With r2SCAN, we obtain for Ti₄TaRu₃Al₂(110) (P4mm) (slab thickness = 8.5 Å) a mean nearest-neighbour distance of 2.596 Å, a film thickness t from the outermost nuclear positions of 6.745 Å and a shortest nearest-neighbor distance of 2.468 Å.

With r2SCAN, we obtain for the (001) surface of MgFeF4 (C2/c) (5.3 Å film) a mean nearest-neighbour distance of 1.960 Å, a film thickness t from the outermost nuclear positions of 4.822 Å and a shortest nearest-neighbor distance of 1.904 Å.